Calculated properties

[r2SCAN+rVV10] HNMe2 adsorbed on bare Ge(111), with adatoms and rest atoms (2×2), coverage 0.60 per nm², intact: net QTAIM charge of the adsorbate = 0.15 e, adsorbate-induced shift of the vacuum level = -1.08 eV